First-principles data

Ca4In3Ge4 (C2/m) was studied in r2SCAN, where its shear modulus equals 28.0 GPa, its Young's modulus equals 70.5 GPa, its Poisson ratio equals 0.26, its density equals 4.92 g/cm³, its hydrostatic bulk modulus equals 49.2 GPa and its universal anisotropy index equals 0.21.

Within r2SCAN, Ba<sub>4</sub>InReO<sub>8</sub> (Cmmm) is found to have a distance to the next valence band of its spin of 0.05 eV.